Calculated properties

## Sc₁₂GaAl₃ (P4/mmm, tetragonal), neutral V_Al center (site 2 of 2), 32-atom simulation cell, with respect to the elemental phases
HSE06 results
remark: doubtful: it includes the strain energy of another functional's geometry
formation energy: 3.80 eV

## CaNi₄Au₈ (C2/m, monoclinic), neutral Ca_Ni center, 26-atom simulation cell, with respect to the elemental phases
BEEF-vdW results
remark: doubtful: it includes the strain energy of another functional's geometry
formation energy: 0.49 eV

## MoFeNi₁₄ (P4/mmm, tetragonal), neutral Fe_Ni center (site 4 of 5), 32-atom simulation cell, with respect to the elemental phases
PBEsol results
formation energy: 0.13 eV

## LaCoIrGe₂ (I4̄m2, tetragonal), neutral Geᵢ center, 25-atom simulation cell, with respect to the elemental phases
N12 results
remark: doubtful: it includes the strain energy of another functional's geometry
formation energy: 2.27 eV